| Formula | Symmetry | Functional | Result |
|---|---|---|---|
| TiHf$_{2}$Te$_{3}$H$_{6}$ | Cm, No. 8 | DFT (LDA) | density of states within about 0.4 eV of the Fermi level 0.216 states/eV per atom |
| Pt$_{5}$Se$_{6}$Te$_{4}$ | P3m1, No. 156 | HSE06+D3(BJ) | density of states within about 0.4 eV of the Fermi level 0.239 states/eV per atom; shear modulus (Hill average) 51.73 GPa; Young's modulus (Hill average) 129.8 GPa; elastic constant C11 215.0 GPa; elastic constant C12 72.69 GPa; elastic constant C13 56.37 GPa |
| Gd$_{3}$MgO | R$\bar{3}$m, No. 166 | DFT (r2SCAN) | density of states within about 0.4 eV of the Fermi level 0.770 states/eV per atom; largest spin moment on one atom 7.133 μB |
| ZrHf$_{3}$GeSi | C2, No. 5 | hybrid DFT (HSE06) | density of states within about 0.4 eV of the Fermi level 0.346 states/eV per atom; highest zone-centre vibration of the computed cell 330.5 cm⁻¹; energy of mixing from Hf4GeSi and Zr4GeSi in the I422 structure 0.485 meV/atom |
| TiHf$_{3}$Se$_{5}$Te$_{3}$ | P3m1, No. 156 | LAK | density of states within about 0.4 eV of the Fermi level 0.252 states/eV per atom |
| PdSnPt$_{2}$Se$_{8}$ | P$\bar{1}$, No. 2 | rev-vdW-DF2 | density of states within about 0.4 eV of the Fermi level 0.272 states/eV per atom |
| MoZrSi$_{4}$C$_{6}$ | Pmm2, No. 25 | DFT (r2SCAN) | density of states within about 0.4 eV of the Fermi level 0.185 states/eV per atom |
| MoTaTi$_{6}$Ge$_{4}$ | C2/m, No. 12 | DFT-PBEsol | density of states within about 0.4 eV of the Fermi level 0.715 states/eV per atom |
| PtHfSe$_{2}$Te$_{2}$ | Cm, No. 8 | r2SCAN+D3(BJ) | density of states within about 0.4 eV of the Fermi level 0.159 states/eV per atom |
| CrNi2PtN | P4/mmm | rev-vdW-DF2 | density of states within about 0.4 eV of the Fermi level 1.151 states/eV per atom; spin polarisation near the Fermi level 24.75 %; largest spin moment on one atom 1.921 μB |
| TaB$_{2}$F$_{8}$ | C2/m, No. 12 | rVV10 | density of states within about 0.4 eV of the Fermi level 0.591 states/eV per atom |
| VTa4NbC6 | P3m1 | hybrid DFT (HSE06) | density of states within about 0.4 eV of the Fermi level 0.289 states/eV per atom |
| Mg2HgO3 | Cmcm | hybrid DFT (HSE06) | density of states within about 0.4 eV of the Fermi level 0.027 states/eV per atom |
| Nb$_{3}$TaSe$_{2}$ | P4mm, No. 99 | DFT (LDA) | density of states within about 0.4 eV of the Fermi level 0.605 states/eV per atom |
| Hf2ZrTi3Nb3Ga3 | Cmm2 | BEEF-vdW | density of states within about 0.4 eV of the Fermi level 1.096 states/eV per atom; energy of mixing from HfTiNbGa and ZrTiNbGa in the P4mm structure 0.288 meV/atom |
| BaNa$_{2}$ | P6$_{3}$/mmc, No. 194 | DFT (LDA) | density of states within about 0.4 eV of the Fermi level 0.783 states/eV per atom |